| Compound | System | Functional | Remark | Atoms-in-molecules (AIM) charge on the In undergoing attack [e] | Atoms-in-molecules (AIM) net charge of the leaving oxygen [e] |
|---|---|---|---|---|---|
| InGaZnO4 in non-crystalline form | reaction In-O + H2 → In-H + H-O of one molecule with one In-O bond, at one 2.26 Å bond picked as typical, with the attacked In bonded to 6 O, and the leaving O to 2 Zn and 2 In at angles of 90°, 99° and 132° to the bond, before the molecule comes | r2SCAN+rVV10 | a learned potential made the glass | 1.92 | -1.27 |